Computed values

| Formula | System | Theory | Remark | Stable charge state across the band gap of monolayer WSe2 [e] |
|---|---|---|---|---|
| V_O near the interface of amorphous HfO2 deposited on monolayer WSe2 | 6.3 Å from interface 2 in a-HfO2, coordinated by 3 Hf | HSE06+D3(BJ) | one site in one model; shallow levels aren't counted; the defect moves or rebonds away from this site; a lower structure may be missing | 2 |